Computed values

1. monoclinic ZrO₂, Ga_Zr-Nb_Zr, charge -1, spin 1/2, about C1 symmetry, nucleus: Nb with 7 O at 1.99 to 2.28 Å, part of the defect and with the most spin: HSE06 (remark: transition-metal guests' couplings missed their lab check; much of the isotropic part may be the PAW potential's error; the PAW potential put a test molecule's isotropic part far off; the orbital term is left out, and may be large) principal ⁹³Nb hyperfine value (smallest in size) -23.6 MHz, principal ⁹³Nb hyperfine value (middle in size) -301 MHz, principal ⁹³Nb hyperfine value (largest in size) -394 MHz, core-polarization part of the isotropic ⁹³Nb hyperfine coupling -48.7 MHz
2. wurtzite GaN (#186), Nb_Ga center, charge +1, spin 1/2, about C1 symmetry, nucleus: Nb with 4 N at 1.98 to 2.05 Å, part of the defect and with the most spin: HSE06 (remark: transition-metal guests' couplings missed their lab check; much of the isotropic part may be the PAW potential's error; the PAW potential put a test molecule's isotropic part far off; the orbital term is left out, and may be large) principal ⁹³Nb hyperfine value (smallest in size) -67.3 MHz, principal ⁹³Nb hyperfine value (middle in size) -116 MHz, principal ⁹³Nb hyperfine value (largest in size) -367 MHz, core-polarization part of the isotropic ⁹³Nb hyperfine coupling -43.5 MHz